{"compound": "Y2FeCrO6", "space_group": "P21/c", "system": "temperature: 300", "method": "DFT (r2SCAN)", "Γ_4ph/Γ_total of heat-carrying phonons at room temperature (r2SCAN, BTE) [%]": 6.2, "Λ_50 at room temperature (phonon BTE, r2SCAN) [nm]": 52.6}
{"compound": "Pm2SiO4Se", "space_group": "Pbcm", "system": "temperature: 300", "method": "DFT (r2SCAN)", "Γ_4ph/Γ_total of heat-carrying phonons at room temperature (r2SCAN, BTE) [%]": 4.7, "Λ_50 at room temperature (phonon BTE, r2SCAN) [nm]": 13.6}